First-principles data

## a single Al adatom at an A step (with a square microfacet), with Ag in every second site of its edge, of Al(111)
RPBE results
remark: the adatom is metastable, as it's lower once it enters or rearranges the surface; the added element's arrangement is assumed
energy at the lower step edge relative to the terrace: -0.618 eV

## adsorbed W monomer at a type-B step (triangular microfacet) on Ir(111)
RPBE results
remark: the adatom is metastable, as it's lower once it enters or rearranges the surface
energy at the lower step edge relative to the terrace: -0.846 eV

## a single Zr adatom at a close-packed step of Ni(100)
RPBE results
remark: the adatom is metastable, as it's lower once it enters or rearranges the surface
energy at the lower step edge relative to the terrace: -0.589 eV

## adsorbed Ni monomer at a type-B step (triangular microfacet) on Ag(111)
r2SCAN+rVV10 results
energy at the lower step edge relative to the terrace: -0.666 eV